DFT results

| Formula | System | Functional | Remark | O 1s binding energy shift without final-state effects, relative to the O average in the defect-free film [eV] | O 1s binding energy shift without final-state effects, relative to the same atom in the absence of the defect [eV] |
|---|---|---|---|---|---|
| non-crystalline In-Ga oxide of metal composition In:Ga = 1:5 | O atom (bonded to 3 Ga; 2.71 Å from the defect) at interstitial H (charge +1; as a hydroxyl; nearest metals Ga at 2.3 Å, Ga at 2.5 Å, Ga at 2.6 Å, Ga at 3.0 Å and Ga at 3.2 Å) | r2SCAN | not checked against measurements; a learned potential made the glass; without the cell's charged background, about 0.2 eV higher per unit of positive charge; with the core hole its sign may differ | 0.07 | 0.15 |
| amorphous multicomponent oxide with In, Ga and Zn cations in a mole ratio of 2:3:1 | O atom (bonded to 2 In and 1 Ga; 3.46 Å from the defect) at interstitial H (charge +1; as a hydroxyl; nearest metals Zn at 2.5 Å, Ga at 2.6 Å, In at 2.6 Å, In at 2.7 Å and In at 2.7 Å) | r2SCAN | not checked against measurements; a learned potential made the glass; without the cell's charged background, about 0.2 eV higher per unit of positive charge; with the core hole its sign may differ | 0.11 | 0.10 |
| amorphous multicomponent oxide with In, Ga and Zn cations in a mole ratio of 1:4:1 | O atom (bonded to 2 In and 1 Zn; 3.17 Å from the defect) at an O vacancy (charge +2; the missing O was bonded to 1 In, 1 Ga and 1 Zn; nearest metals Ga at 2.4 Å, Zn at 2.6 Å, In at 2.6 Å, Ga at 2.8 Å and Ga at 2.9 Å) | r2SCAN | not checked against measurements; a learned potential made the glass; without the cell's charged background, about 0.2 eV higher per unit of positive charge; with the core hole its sign may differ | -0.06 | 0.30 |
| InGaZnO₄ (amorphous, low density, 5.24 g/cm³) | O atom (bonded to 1 In, 1 Ga and 1 Zn; to 2 In, 1 Ga and 1 Zn without the defect; 2.91 Å from the defect) at interstitial H (charge +1; as a hydroxyl; nearest metals Ga at 2.4 Å, In at 2.6 Å, Zn at 2.7 Å, Ga at 2.9 Å and Zn at 3.4 Å) | r2SCAN | not checked against measurements; a learned potential made the glass; without the cell's charged background, about 0.2 eV higher per unit of positive charge; with the core hole its sign may differ | 0.31 | 0.26 |
| amorphous multicomponent oxide with In, Ga and Zn cations in a mole ratio of 1:2:1 | O atom (bonded to 2 In and 1 Ga; 2.96 Å from the defect) at interstitial H (charge -1; as H on metal; nearest metals In at 1.7 Å, Ga at 1.8 Å, Ga at 2.5 Å, Zn at 3.1 Å and Ga at 3.4 Å) | r2SCAN | not checked against measurements; a learned potential made the glass; usually not the lowest form at this charge; includes a lasting rearrangement of the glass; without the cell's charged background, about 0.2 eV higher per unit of positive charge; with the core hole its sign may differ | -0.37 | 0.11 |
| non-crystalline In-Ga oxide of metal composition In:Ga = 1:2 | O atom (bonded to 3 In and 1 Ga; 3.24 Å from the defect) at an O vacancy holding one H (charge +1; as H on metal; the missing O was bonded to 1 In and 2 Ga; nearest metals Ga at 1.7 Å, In at 2.2 Å, Ga at 2.4 Å, In at 3.2 Å and Ga at 3.6 Å) | r2SCAN | not checked against measurements; a learned potential made the glass; without the cell's charged background, about 0.2 eV higher per unit of positive charge; with the core hole its sign may differ | 0.88 | 0.14 |
| non-crystalline Ga-Zn oxide of metal composition Ga:Zn = 5:1 | O atom (bonded to 3 Ga; 3.66 Å from the defect) at an O vacancy holding one H (charge +1; as H on metal; the missing O was bonded to 3 Ga; nearest metals Ga at 1.7 Å, Ga at 2.7 Å, Ga at 2.8 Å, Ga at 3.1 Å and Ga at 3.4 Å) | r2SCAN | not checked against measurements; a learned potential made the glass; without the cell's charged background, about 0.2 eV higher per unit of positive charge; with the core hole its sign may differ | -0.19 | -0.06 |
| non-crystalline In-Zn oxide of metal composition In:Zn = 1:2 | O atom (bonded to 1 In and 3 Zn; 2.73 Å from the defect) at interstitial H (charge -1; as H on metal; nearest metals Zn at 1.9 Å, In at 1.9 Å, Zn at 1.9 Å, Zn at 3.2 Å and Zn at 3.2 Å) | r2SCAN | not checked against measurements; a learned potential made the glass; usually not the lowest form at this charge; includes a lasting rearrangement of the glass; without the cell's charged background, about 0.2 eV higher per unit of positive charge; with the core hole its sign may differ | -0.09 | 0.09 |
| amorphous multicomponent oxide with In, Ga and Zn cations in a mole ratio of 4:1:1 | O atom (bonded to 2 In and 1 Ga; 3.11 Å from the defect) (the higher in shift of 2 such) at an O vacancy (charge +2; the missing O was bonded to 3 In; nearest metals In at 2.3 Å, In at 2.5 Å, In at 2.8 Å, In at 3.0 Å and In at 3.1 Å) | r2SCAN | not checked against measurements; a learned potential made the glass; without the cell's charged background, about 0.2 eV higher per unit of positive charge; with the core hole its sign may differ | 0.43 | 0.35 |
| non-crystalline Ga-Zn oxide of metal composition Ga:Zn = 1:2 | O atom (bonded to 1 Ga and 3 Zn; 3.95 Å from the defect) at interstitial H (charge +1; as a hydroxyl; nearest metals Zn at 2.3 Å, Zn at 2.4 Å, Ga at 2.6 Å, Zn at 2.7 Å and Zn at 3.1 Å) | r2SCAN | not checked against measurements; a learned potential made the glass; includes a lasting rearrangement of the glass; without the cell's charged background, about 0.2 eV higher per unit of positive charge; with the core hole its sign may differ | 0.11 | 0.14 |
| non-crystalline Ga-Zn oxide of metal composition Ga:Zn = 1:1 | O atom (bonded to 2 Ga and 1 Zn; 3.74 Å from the defect) at an O vacancy (charge 0; the missing O was bonded to 1 Ga and 2 Zn; nearest metals Ga at 1.4 Å, Zn at 1.5 Å, Zn at 1.8 Å, Ga at 3.3 Å and Ga at 3.4 Å) | r2SCAN | not checked against measurements; a learned potential made the glass; with the core hole its sign may differ | 0.01 | -0.07 |
| amorphous multicomponent oxide with In, Ga and Zn cations in a mole ratio of 5:1:6 | O atom (bonded to 2 In and 2 Zn; 3.33 Å from the defect) (the higher in shift of 2 such) at an O vacancy (charge +2; the missing O was bonded to 2 In and 2 Zn; nearest metals In at 2.2 Å, Zn at 2.5 Å, Zn at 2.5 Å, Zn at 2.9 Å and Zn at 3.2 Å) | r2SCAN | not checked against measurements; a learned potential made the glass; includes a lasting rearrangement of the glass; without the cell's charged background, about 0.2 eV higher per unit of positive charge; with the core hole its sign may differ | 0.21 | 0.13 |